First-principles data

Q: What does r2SCAN meta-GGA give for cubic Ir3Mn (Pm-3m)?
A: The largest local spin moment inside an integration sphere is 3.41 Bohr magnetons.